Calculated properties

Task: estimate the transition-state theory on HSE06-D3(BJ)//r2SCAN+rVV10 result for the reaction [CHO2]* + Ru(EtCp)2 → EtCp* + [CHO2]Ru(EtCp) (Ru(EtCp)2 = bis(ethylcyclopentadienyl)ruthenium) at a full inhibitor layer of HCOOH (bound by HCOOH + OH* → CHO2* + H2O; 4.1 per nm²), less one molecule per cell, on a-SiO2 slab with 4.1 surface OH per nm² (lateral cell area 1.45 nm², under 10 Pa of gas) (remark: not checked against measurements; from a constrained structure, not a true saddle; one patch of a glass that a learned potential made; the constraint may raise the top; the separated products may be too high; the slab has a lower form; with estimated vibrations).
Answer: base-10 logarithm of the per-site net rate in s⁻¹ at 150 °C, assuming no competing reactions -38.8, base-10 logarithm of the per-site net rate in s⁻¹ at 250 °C, assuming no competing reactions -32.0 and base-10 logarithm of the per-site net rate in s⁻¹ at 350 °C, assuming no competing reactions -27.4

Q: What does transition-state theory on rev-vdW-DF2//r2SCAN+rVV10 give for the reaction HfCp(NMe2)3 → Hf(C5H5)(NMe2)2* + NMe2* (HfCp(NMe2)3 = (cyclopentadienyl)tris(dimethylamido)hafnium) at a full inhibitor layer of diethyl sulfide (bound by Et2S → C4H9S* + ½ H2; 2.7 per nm²) on clean Cu(111) surface (lateral cell area 1.48 nm², under 10 Pa of gas) (remark: not checked against measurements; the inhibitors move aside, over an unknown barrier; the product can fall back, so it assumes a further step that takes 1 s; with estimated vibrations)?
A: The base-10 logarithm of the per-site net rate in s⁻¹ at 150 °C, assuming no competing reactions is -38.6, the base-10 logarithm of the per-site net rate in s⁻¹ at 250 °C, assuming no competing reactions is -34.5 and the base-10 logarithm of the per-site net rate in s⁻¹ at 350 °C, assuming no competing reactions is -31.7.